DFT results

According to DFT (LDA), a neutral vacant As site (Va_As) (site 2 of 2) in Ga4As3Sb [#25] (periodic cell with 32 atoms) (remark: doubtful: the moment doesn't fit the electron count, so bands are partly filled on this k-mesh) has a net spin moment of the cell of 0.614 μB and a largest spin moment on one atom of 0.122 μB.
At the DFT-PBEsol level, the (10-10) surface of La3Sb2S [P-3m1] (7.7 Å film) shows a work function of 3.0 eV.
According to DFT-HSE06, a (100) slab of SrInN [#129] (5.8-Å-thick slab) has a computed smallest direct gap of 0.843 eV.
According to DFT-HSE06, Ru on the Ta site (Ru_Ta) (10-fold site) in Ta2Si (ditantalum silicide) [#62] (1 in every 16 substituted) has a density of states within about 0.4 eV of the Fermi level of 0.385 states/eV per atom.
At the DFT-HSE06 level, Bi on the Ge site (Bi_Ge) (next to 4 Si) in SnSiGe2 [#115] (1 in every 16 substituted) shows a computed gap between filled and empty levels of 0.000 eV.
According to DFT-PBEsol, RbNaPb2SbAs [#8] has an energy of formation of -0.2 eV/atom.
According to SevenNet-l3i5 (machine-learned potential), Fe5Co3Pt2 [#123] has a volume of 12 Å³/atom.
According to PET-MAD-S 1.6 (machine-learned potential), Ti3Ru4Zn [#166] has a bulk modulus of 179 GPa.
At the DFT-r2SCAN level, TaRh4Al5 [#123] shows a lattice constant a of 2.953 Å, a lattice constant c of 15.90 Å, a density of 8.715 g/cm³, a mean distance to the nearest neighbour of 2.597 Å and a shortest distance between two atoms of 2.566 Å.
At the LDA+U level, a neutral vacant O site (Va_O) in RbVOBr4 [#5] (periodic cell with 28 atoms) shows a net spin moment of the cell of 1.999 μB and a largest spin moment on one atom of 1.171 μB.
According to MACE-MPA-0 (machine-learned potential), Zr substituting for Fe (site 2 of 2) in FeSi2 [Cmce] (1 in 16) has a substitution energy of 2.3 eV.
According to DFT-r2SCAN, Cl on the S site (Cl_S) (3-fold site) in V3Ag2SbS6 [#157] (1 in every 18 substituted) has a substitution energy of -0.1 eV.